| compound | symmetry | case | functional | result |
|---|---|---|---|---|
| Ta2BaAs2O11 | R-3m, #166 | under +3% shear between [1-100] and [11-20] | DFT-PBEsol | energy relative to the unstrained cell 2.305 meV/atom; shear stress 1.615 GPa |
| Au-Ni-Sn compound Au2NiSn | R3m, #160 | under +3.6% shear between [1-100] and [0001] | HISS | calculated band gap 0.00 eV |